MS0 predicts that YScIn2N4 [I-4m2] (+1.5% biaxial strain in the (001) plane) has an energy relative to the unstrained structure of 3.997 meV/atom and an average in-plane stress (tensile positive) of 3.881 GPa.
vdW-DF2 predicts that Al$_4$NiRhRu$_2$ [Pmm2, no. 25] (uniaxial strain ∥ [100]: -2%) has an energy relative to the unstrained structure of 4.216 meV/atom and a uniaxial stress (tension positive) of -4.659 GPa.
r2SCAN predicts that La$_4$Ba$_2$SO$_7$ [R3m, no. 160] (biaxially strained by +4.5% in the (0001) plane, cell otherwise fixed) has an energy relative to the unstrained structure of 46.60 meV/atom and an average in-plane stress (tensile positive) of 6.874 GPa.
rigid-ion Morse (force field) gives ordered Mg$_{0.8}$Zn$_{0.2}$O [R$\bar{3}$m, no. 166] (-0.8% (0001) biaxial strain) an energy relative to the unstrained structure of 1.364 meV/atom and an average in-plane stress (tensile positive) of -2.934 GPa.
PET-OMAD-S (machine-learned potential) predicts that β-Sn (+2% (110) biaxial strain) has an energy relative to the unstrained structure of 5.671 meV/atom and an average in-plane stress (tensile positive) of 1.671 GPa.
CHGNet 0.3.0 (machine-learned potential) gives β-WO$_3$ [Pbcn, no. 60] (uniaxial strain ∥ [100]: +1%) an energy relative to the unstrained structure of 0.908 meV/atom and a uniaxial stress (tension positive) of 1.696 GPa.
N12 predicts that trigonal NbLiO$_3$ (+0.5% (11$\bar{2}$0) biaxial strain) has an energy relative to the unstrained structure of 0.138 meV/atom and an average in-plane stress (tensile positive) of 1.234 GPa.
rVV10 gives ordered MoSSe$_{0.5}$Te$_{0.5}$ [Cm, no. 8] (+1% (100) biaxial strain) an energy relative to the unstrained structure of 2.541 meV/atom and an average in-plane stress (tensile positive) of 1.917 GPa.
PET-OMat-S (machine-learned potential) gives C [Fd-3m] (-1.2% uniaxial strain along [111]) an energy relative to the unstrained structure of 3.043 meV/atom and a uniaxial stress (tension positive) of -14.28 GPa.
LDA predicts that NiYSb [F$\bar{4}$3m, no. 216] (-1.2% (001) biaxial strain) has an energy relative to the unstrained structure of 4.638 meV/atom and an average in-plane stress (tensile positive) of -3.189 GPa.
PBEsol predicts that GeS2 [I-42d] (-1.2% biaxial strain in the (110) plane) has an energy relative to the unstrained structure of 0.893 meV/atom and an average in-plane stress (tensile positive) of -0.510 GPa.
r2SCAN predicts that Al$_2$Sr$_3$As$_3$P [C2, no. 5] (uniaxial strain ∥ [100]: +2.4%) has an energy relative to the unstrained structure of 3.686 meV/atom and a uniaxial stress (tension positive) of 1.822 GPa.
rVV10 predicts that ordered BiSeI$_{0.5}$Br$_{0.5}$ [Pm, no. 6] (uniaxial strain ∥ [001]: +1.6%) has an energy relative to the unstrained structure of 0.807 meV/atom and a uniaxial stress (tension positive) of 0.471 GPa.
PBEsol gives YLa$_3$S$_6$ [P3m1, no. 156] (-1.5% (11$\bar{2}$0) biaxial strain) an energy relative to the unstrained structure of 2.315 meV/atom and an average in-plane stress (tensile positive) of -1.025 GPa.
LDA gives cubic TiS$_2$ (-1.5% (110) biaxial strain) an energy relative to the unstrained structure of 3.390 meV/atom and an average in-plane stress (tensile positive) of -1.944 GPa.
r2SCAN gives ZnNaSeH [R$\bar{3}$m, no. 166] (-0.75% (11$\bar{2}$0) biaxial strain) an energy relative to the unstrained structure of 0.444 meV/atom and an average in-plane stress (tensile positive) of -0.525 GPa.
r²SCAN-L gives rutile SnO2 [P42/mnm] (-3.6% biaxial strain in the (100) plane, other dimensions held) an energy relative to the unstrained structure of 49.48 meV/atom and an average in-plane stress (tensile positive) of -17.98 GPa.
r2SCAN predicts that Mo$_2$ZrO$_8$ [C2/c, no. 15] (under uniaxial strain of -2.25% in the [001] direction, other dimensions fixed) has an energy relative to the unstrained structure of 4.175 meV/atom and a uniaxial stress (tension positive) of -4.641 GPa.
r2SCAN predicts that Be$_4$Se$_3$O [P$\bar{4}$3m, no. 215] (uniaxial strain ∥ [110]: +1%) has an energy relative to the unstrained structure of 0.760 meV/atom and a uniaxial stress (tension positive) of 1.709 GPa.
PET-OMat-S (machine-learned potential) gives AlGa$_2$PSb$_2$ [P3m1, no. 156] (uniaxial strain ∥ [1$\bar{1}$00]: -0.75%) an energy relative to the unstrained structure of 0.353 meV/atom and a uniaxial stress (tension positive) of -0.576 GPa.
PET-OMat-S (machine-learned potential) gives AlAs [P42/mnm] (-1.2% uniaxial strain along [110]) an energy relative to the unstrained structure of 0.803 meV/atom and a uniaxial stress (tension positive) of -0.851 GPa.
rSCAN predicts that TaGaO$_4$ [Cmmm, no. 65] (uniaxial strain ∥ [100]: +1%) has an energy relative to the unstrained structure of 1.691 meV/atom and a uniaxial stress (tension positive) of 5.632 GPa.
PBEsol predicts that Al2BP3 [P3m1] (-1% biaxial strain in the (0001) plane) has an energy relative to the unstrained structure of 2.186 meV/atom and an average in-plane stress (tensile positive) of -2.021 GPa.
r²SCAN+D3(BJ) gives GaInSSe$_2$ [Cc, no. 9] (-1.5% (010) biaxial strain) an energy relative to the unstrained structure of 2.820 meV/atom and an average in-plane stress (tensile positive) of -1.201 GPa.